Calculated properties

Q³ α-cristobalite SiO₂(101) surface (4.9 SiOH nm⁻²), band of the symmetric C-H stretch of CH3 bonded to N (2 modes per cell) at the reacting site after the step O-H* + Mo(NtBu)2(NMe2)2 → O-Mo(NtBu)2(NMe2)* + HNMe2, computational cell 1.6 nm² in area by r2SCAN+rVV10 (remark: not checked against measurements; the product may have lower forms) -> IR intensity per cell from the dynamic dipole normal to the surface 31 km/mol
Si(111) with a full monolayer of H in on-top sites, band of the Si-H stretch of SiH bonded to three Si (9 modes per cell), computational cell 1.2 nm² in area by rev-vdW-DF2 (remark: not checked against measurements) -> IR intensity per cell from the dynamic dipole normal to the surface 140 km/mol